{"formula": "HfZr2RuN4", "sg": "P-6m2, no. 187", "case": "keeping the HfZr2TiN4 lattice", "xc": "DFT-HSE06", "density of states within about 0.2 eV of the Fermi level [states/eV per atom]": 0.315}
{"formula": "Sc4Cu3", "sg": "R-3m, no. 166", "case": "keeping the Sc4Ir3 lattice", "xc": "DFT-PBEsol", "density of states within about 0.2 eV of the Fermi level [states/eV per atom]": 0.987}
{"formula": "V2Fe", "sg": "Cmcm", "xc": "DFT (LDA)", "density of states within about 0.2 eV of the Fermi level [states/eV per atom]": 1.063}
{"formula": "TaRu2Sb", "sg": "P4/mmm, no. 123", "xc": "MS2", "density of states within about 0.2 eV of the Fermi level [states/eV per atom]": 0.820, "mean Fermi velocity [10⁵ m/s]": 3.862}
{"formula": "MgHfZn2", "sg": "Fm-3m, no. 225", "xc": "DFT-r2SCAN", "density of states within about 0.2 eV of the Fermi level [states/eV per atom]": 0.273, "mean Fermi velocity [10⁵ m/s]": 6.401, "Drude plasma energy (mean over directions) [eV]": 4.428, "resistivity times mean free path, ρλ (mean over directions) [10⁻¹⁶ Ω m²]": 18.79}
{"formula": "MnGaGe", "sg": "P4/nmm", "xc": "MS-PBEl", "density of states within about 0.2 eV of the Fermi level [states/eV per atom]": 0.417, "spin polarisation near the Fermi level [%]": 46.85, "largest spin moment on one atom [μB]": 2.511, "lab value": "ordered moment = 1.66 μB (Cu2Sb type, for Mn, M(I) site)"}
{"formula": "Co3N", "sg": "P6322", "case": "+1.5% uniaxial strain along [0001]", "xc": "PBEsol+SOC", "density of states within about 0.2 eV of the Fermi level [states/eV per atom]": 1.244, "largest spin moment on one atom [μB]": 0.916, "largest orbital moment on one atom, in size [μB]": 0.033}
{"formula": "Sc2Pd2LiAu", "sg": "Amm2, no. 38", "xc": "WC", "density of states within about 0.2 eV of the Fermi level [states/eV per atom]": 0.656}
{"formula": "Mn2B2Si", "sg": "Cmmm", "case": "-2.4% biaxial strain in the (001) plane, other dimensions held", "xc": "DFT (LDA)", "density of states within about 0.2 eV of the Fermi level [states/eV per atom]": 0.502}
{"formula": "Sc2NbGaC", "sg": "P4/mmm, no. 123", "xc": "HISS", "density of states within about 0.2 eV of the Fermi level [states/eV per atom]": 0.411, "shear modulus (Hill average) [GPa]": 106.1, "Young's modulus (Hill average) [GPa]": 255.1, "elastic constant C11 [GPa]": 294.1, "elastic constant C12 [GPa]": 35.08, "elastic constant C13 [GPa]": 65.76}
{"formula": "TiHf3Mo2C3", "sg": "P3m1, no. 156", "case": "keeping the TiNb3Mo2C3 lattice", "xc": "DFT-r2SCAN", "density of states within about 0.2 eV of the Fermi level [states/eV per atom]": 0.849}
{"formula": "Li2MgIn", "sg": "Fm-3m, no. 225", "xc": "LAK", "density of states within about 0.2 eV of the Fermi level [states/eV per atom]": 0.285, "mean Fermi velocity [10⁵ m/s]": 10.86}